Simulation summary

At the r2SCAN level, Y2RuRhAl (Imm2, no. 44) shows a unscreened plasma energy of free electrons of 3.87 eV, a least unscreened plasma energy over polarisations of 3.09 eV, a lowest plasmon of 12.81 eV, a sunlight absorbed by an opaque piece of 44 %, a daylight through a 10 nm film of 28 % and a width of hyperbolic range of 0.00 eV.

At the r2SCAN level, Zr3NbRh2 (P4/mmm, no. 123) shows a unscreened plasma energy of free electrons of 4.42 eV, a least unscreened plasma energy over polarisations of 2.90 eV, a lowest plasmon of 11.25 eV, a plasmonic quality −ε1/ε2 at 633 nm of 0.37, a sunlight absorbed by an opaque piece of 36 % and a daylight through a 10 nm film of 24 %.

At the r2SCAN level, Y3Cu9Zn2 (Immm) shows a unscreened plasma energy of free electrons of 4.38 eV, a least unscreened plasma energy over polarisations of 3.82 eV, a lowest plasmon of 12.91 eV, a plasmonic quality −ε1/ε2 at 633 nm of 0.80, a sunlight absorbed by an opaque piece of 30 % and a daylight through a 10 nm film of 31 %.

At the r2SCAN level, Mg2ZrZn (Pmmm, no. 47) shows a unscreened plasma energy of free electrons of 3.84 eV, a least unscreened plasma energy over polarisations of 2.88 eV, a lowest plasmon of 13.37 eV, a plasmonic quality −ε1/ε2 at 633 nm of 0.01, a sunlight absorbed by an opaque piece of 45 % and a daylight through a 10 nm film of 34 %.

According to r2SCAN, LaYNi2 (Amm2, no. 38) has a unscreened plasma energy of free electrons of 4.02 eV, a least unscreened plasma energy over polarisations of 3.18 eV, a lowest plasmon of 12.12 eV, a sunlight absorbed by an opaque piece of 41 %, a daylight through a 10 nm film of 23 % and a width of hyperbolic range of 0.00 eV.

According to r2SCAN, Mg2Ag7Sn2Sb (Cmmm, no. 65) has a unscreened plasma energy of free electrons of 5.59 eV, a least unscreened plasma energy over polarisations of 4.53 eV, a lowest plasmon of 10.52 eV, a plasmonic quality −ε1/ε2 at 633 nm of 0.59, a sunlight absorbed by an opaque piece of 30 % and a daylight through a 10 nm film of 25 %.

According to r2SCAN, Sr2Pd5P2 (P4/mmm, no. 123) has a unscreened plasma energy of free electrons of 3.25 eV, a least unscreened plasma energy over polarisations of 3.18 eV, a lowest plasmon of 12.75 eV, a plasmonic quality −ε1/ε2 at 633 nm of 0.00, a sunlight absorbed by an opaque piece of 44 % and a daylight through a 10 nm film of 28 %.

At the r2SCAN level, Rh5Ir4Pt (P4/mmm, no. 123) shows a unscreened plasma energy of free electrons of 7.97 eV, a least unscreened plasma energy over polarisations of 6.66 eV, a plasmonic quality −ε1/ε2 at 633 nm of 0.85, a sunlight absorbed by an opaque piece of 18 %, a daylight through a 10 nm film of 9 % and a width of hyperbolic range of 0.00 eV.

At the r2SCAN level, RhBiSb (P21/c, no. 14) shows a unscreened plasma energy of free electrons of 2.35 eV, a least unscreened plasma energy over polarisations of 2.19 eV, a lowest plasmon of 16.77 eV, a sunlight absorbed by an opaque piece of 44 %, a daylight through a 10 nm film of 16 % and a width of hyperbolic range of 0.00 eV.

At the r2SCAN level, Ba4Ag2Zn (I4/mmm) shows a unscreened plasma energy of free electrons of 3.79 eV, a least unscreened plasma energy over polarisations of 3.70 eV, a lowest plasmon of 8.21 eV, a plasmonic quality −ε1/ε2 at 633 nm of 0.16, a sunlight absorbed by an opaque piece of 45 % and a daylight through a 10 nm film of 52 %.

According to r2SCAN, CaRh3Ge2 (P6/mmm) has a unscreened plasma energy of free electrons of 5.58 eV, a least unscreened plasma energy over polarisations of 3.17 eV, a plasmonic quality −ε1/ε2 at 633 nm of 0.30, a sunlight absorbed by an opaque piece of 39 %, a daylight through a 10 nm film of 31 % and a mean interband ε2 from 800 to 2500 nm of 18.

According to r2SCAN, Hf2NbN3 (C2/m) has a unscreened plasma energy of free electrons of 6.65 eV, a least unscreened plasma energy over polarisations of 5.53 eV, a lowest plasmon of 16.55 eV, a plasmonic quality −ε1/ε2 at 633 nm of 1.6, a sunlight absorbed by an opaque piece of 23 % and a daylight through a 10 nm film of 33 %.

According to r2SCAN, CmCr2B6 (Immm, no. 71) has a unscreened plasma energy of free electrons of 3.84 eV, a least unscreened plasma energy over polarisations of 3.67 eV, a lowest plasmon of 20.15 eV, a sunlight absorbed by an opaque piece of 45 %, a daylight through a 10 nm film of 28 % and a width of hyperbolic range of 0.00 eV.

According to r2SCAN, BaPd2Al (R-3m) has a unscreened plasma energy of free electrons of 4.68 eV, a least unscreened plasma energy over polarisations of 2.51 eV, a lowest plasmon of 6.30 eV, a plasmonic quality −ε1/ε2 at 633 nm of 0.50, a sunlight absorbed by an opaque piece of 38 % and a daylight through a 10 nm film of 46 %.

According to r2SCAN, AlCr2S4 (Fd-3m, no. 227) has a unscreened plasma energy of free electrons of 2.58 eV, a lowest plasmon of 1.28 eV, a width of clear window above plasmon of 0.50 eV, a sunlight absorbed by an opaque piece of 67 %, a daylight through a 10 nm film of 68 % and a mean interband ε2 from 800 to 2500 nm of 5.3.

According to r2SCAN, Li3Pd3Zn2 (R3m, no. 160) has a unscreened plasma energy of free electrons of 5.61 eV, a plasmonic quality −ε1/ε2 at 633 nm of 0.84, a sunlight absorbed by an opaque piece of 27 %, a daylight through a 10 nm film of 36 %, a width of hyperbolic range of 0.00 eV and a mean interband ε2 from 800 to 2500 nm of 41.

According to r²SCAN+rVV10, La3HfBi5 (P63/mcm, no. 193) has a unscreened plasma energy of free electrons of 3.07 eV, a least unscreened plasma energy over polarisations of 1.78 eV, a lowest plasmon of 13.23 eV, a sunlight absorbed by an opaque piece of 49 %, a daylight through a 10 nm film of 21 % and a width of hyperbolic range of 0.00 eV.

At the r2SCAN level, AgGaAl4 (P2/c, no. 13) shows a unscreened plasma energy of free electrons of 8.15 eV, a least unscreened plasma energy over polarisations of 7.26 eV, a lowest plasmon of 14.81 eV, a plasmonic quality −ε1/ε2 at 633 nm of 1.5, a sunlight absorbed by an opaque piece of 14 % and a daylight through a 10 nm film of 8 %.

According to r2SCAN, LaNiPt (P-6m2, no. 187) has a unscreened plasma energy of free electrons of 2.76 eV, a least unscreened plasma energy over polarisations of 2.66 eV, a lowest plasmon of 9.02 eV, a sunlight absorbed by an opaque piece of 45 %, a daylight through a 10 nm film of 20 % and a width of hyperbolic range of 0.00 eV.

According to r2SCAN, YPt6Ga4 (P-6m2) has a unscreened plasma energy of free electrons of 3.82 eV, a least unscreened plasma energy over polarisations of 3.70 eV, a lowest plasmon of 15.52 eV, a sunlight absorbed by an opaque piece of 44 %, a daylight through a 10 nm film of 24 % and a width of hyperbolic range of 0.00 eV.

According to r2SCAN, Sc4Pt2Au (R-3m, no. 166) has a unscreened plasma energy of free electrons of 3.13 eV, a least unscreened plasma energy over polarisations of 3.08 eV, a lowest plasmon of 12.03 eV, a plasmonic quality −ε1/ε2 at 633 nm of 0.55, a sunlight absorbed by an opaque piece of 45 % and a daylight through a 10 nm film of 47 %.

According to r2SCAN, Y3Rh4In (P4/mmm) has a unscreened plasma energy of free electrons of 3.50 eV, a least unscreened plasma energy over polarisations of 3.34 eV, a lowest plasmon of 12.09 eV, a plasmonic quality −ε1/ε2 at 633 nm of 0.22, a sunlight absorbed by an opaque piece of 43 % and a daylight through a 10 nm film of 37 %.

According to r2SCAN, Ca3Ag11 (Immm, no. 71) has a unscreened plasma energy of free electrons of 5.10 eV, a least unscreened plasma energy over polarisations of 4.95 eV, a lowest plasmon of 7.88 eV, a plasmonic quality −ε1/ε2 at 633 nm of 2.0, a sunlight absorbed by an opaque piece of 20 % and a daylight through a 10 nm film of 45 %.

According to r2SCAN, Ni6RhZn (P4/mmm, no. 123) has a unscreened plasma energy of free electrons of 5.62 eV, a least unscreened plasma energy over polarisations of 5.30 eV, a plasmonic quality −ε1/ε2 at 633 nm of 0.57, a sunlight absorbed by an opaque piece of 28 %, a daylight through a 10 nm film of 19 % and a width of hyperbolic range of 0.00 eV.

At the r2SCAN level, Ca8IrPd2 (C2/m, no. 12) shows a unscreened plasma energy of free electrons of 2.69 eV, a least unscreened plasma energy over polarisations of 2.51 eV, a lowest plasmon of 9.43 eV, a plasmonic quality −ε1/ε2 at 633 nm of 0.63, a sunlight absorbed by an opaque piece of 41 % and a daylight through a 10 nm film of 45 %.

According to r2SCAN, In2Ga3Sn (C2/c, no. 15) has a unscreened plasma energy of free electrons of 8.21 eV, a least unscreened plasma energy over polarisations of 7.61 eV, a lowest plasmon of 12.51 eV, a plasmonic quality −ε1/ε2 at 633 nm of 1.7, a sunlight absorbed by an opaque piece of 11 % and a daylight through a 10 nm film of 11 %.

According to r2SCAN, Y2Pt6B (P-3m1, no. 164) has a unscreened plasma energy of free electrons of 3.48 eV, a least unscreened plasma energy over polarisations of 2.54 eV, a lowest plasmon of 12.64 eV, an interband onset of 0.32 eV, a sunlight absorbed by an opaque piece of 46 % and a daylight through a 10 nm film of 22 %.

At the r2SCAN level, YAgAuSi2 (I-4m2) shows a unscreened plasma energy of free electrons of 4.60 eV, a least unscreened plasma energy over polarisations of 4.37 eV, a lowest plasmon of 15.03 eV, a sunlight absorbed by an opaque piece of 46 %, a daylight through a 10 nm film of 30 % and a width of hyperbolic range of 0.00 eV.

According to r2SCAN, ScPd15Cu4 (P4/mmm, no. 123) has a unscreened plasma energy of free electrons of 4.45 eV, a least unscreened plasma energy over polarisations of 3.98 eV, a lowest plasmon of 8.02 eV, a plasmonic quality −ε1/ε2 at 633 nm of 0.50, a sunlight absorbed by an opaque piece of 30 % and a daylight through a 10 nm film of 24 %.

According to r2SCAN, Co3AlSi5 (C2/c, no. 15) has a unscreened plasma energy of free electrons of 5.08 eV, a least unscreened plasma energy over polarisations of 4.83 eV, a plasmonic quality −ε1/ε2 at 633 nm of 0.47, a sunlight absorbed by an opaque piece of 39 %, a daylight through a 10 nm film of 53 % and a mean interband ε2 from 800 to 2500 nm of 22.

According to r2SCAN, La2Ag6Ga3 (P-62m, no. 189) has a unscreened plasma energy of free electrons of 3.60 eV, a least unscreened plasma energy over polarisations of 3.35 eV, a lowest plasmon of 10.74 eV, a plasmonic quality −ε1/ε2 at 633 nm of 0.83, a sunlight absorbed by an opaque piece of 35 % and a daylight through a 10 nm film of 34 %.

At the r2SCAN level, Ti4ZnAlO2 (P-6m2, no. 187) shows a unscreened plasma energy of free electrons of 2.07 eV, a least unscreened plasma energy over polarisations of 1.56 eV, a lowest plasmon of 15.07 eV, a plasmonic quality −ε1/ε2 at 633 nm of 0.03, a sunlight absorbed by an opaque piece of 43 % and a daylight through a 10 nm film of 24 %.